formula & space group & system & theory & remark & result \\
\hline
triclinic calcium titanium oxide (Ca3TiO4) & P-1 & - & r2SCAN+U & the magnetic order is undecided & largest local moment 1.31 μB; magnetization 0.08 T; E(lowest non-FM order) − E(FM) -24 meV per magnetic atom \\
cubic MnZn2 intermetallic & Fd-3m & (210)-oriented surface & r²SCAN & - & surface energy σ 1.4 J m⁻² \\
monoclinic PbNdMgOsO6 & P2_1 & - & r²SCAN & - & formation enthalpy -2.2 eV/atom \\
orthorhombic indium tungsten oxide (In2WO3) & Cmcm & - & r²SCAN & - & formation enthalpy -1.5 eV/atom \\
hexagonal lutetium nickel oxide (LuNiO2) & P6_3/mcm & - & r2SCAN+U & - & crystallographic density Dx 7.69 g/cm3; E_compound − E_competing phases 319 meV atom⁻¹ \\
tetragonal scandium monoboride & I4_1/amd & - & r²SCAN & - & magnetic moment 0.0 μB per atom \\
Ni3SnO5 & Cm & - & r2SCAN+U+rVV10 & - & magnetic moment 0.0 μB per atom \\
ReBr2Cl2 & Fdd2 & - & HSE06 & - & computed VBM–CBM gap 1.6 eV \\
Co3ZnGa3 & I4mm & - & r²SCAN & - & formation enthalpy -0.1 eV/atom \\
InSn3Sb & Imma & - & r2SCAN+rVV10 & - & crystallographic density Dx 5.59 g/cm3; E_compound − E_competing phases 72 meV atom⁻¹; atomisation energy per atom 3.18 eV/atom; D(EF) 0.12 per eV per atom \\
hexagonal manganese aluminum carbide (Mn2AlC) & P6_3/mmc & j: 0.95, double counting: fixed, bands: r2scan, kelvin: 600 & r2SCAN+DMFT at 600 K with J = 0.95 eV and a fixed double counting & - & proportion of states on the magnetic ions at the poorer edge of the DMFT band gap, defined as 0 if the gap is absent or set by a broad band 0.00 % \\
rhombohedral copper aluminum phosphide (Cu4AlP2) & R-3m & - & r2SCAN+rVV10 & - & volume 14 Å^3/atom \\
TaNF2 & P-421m & - & r2SCAN+rVV10 & - & computed minimum direct energy gap 2.85 eV \\
orthorhombic yttrium silver scandium oxide (YAg2ScO4) & Pbcm & - & PET-MAD, harmonic, on a structure that the potential relaxed and DFT didn't & - & lowest Γ-point optical phonon frequency from a machine-learned potential (negative if imaginary) 32 1/cm; highest Γ-point phonon frequency without LO-TO splitting (machine-learning potential) 666 1/cm; lowest vibrational wavenumber among modes that double the unit cell (machine-learned force field, negative when imaginary) 19 1/cm; MLIP minimum phonon frequency ω_min (negative if imaginary, otherwise 0) 0 1/cm; MLIP maximum phonon frequency 666 1/cm; mean phonon frequency ⟨ω⟩ (MLIP) 295 1/cm \\
monoclinic iron cobalt aluminum arsenide (FeCo5Al6As2) & Cm & - & r²SCAN & - & volume 14 Å^3/atom \\
orthorhombic strontium cobalt scandium nitride (Sr2Co2ScN3) & Pmc2_1 & - & r²SCAN & - & largest local moment 1.39 μB; magnetization 0.00 T; E(lowest non-FM order) − E(FM) -341 meV per magnetic atom \\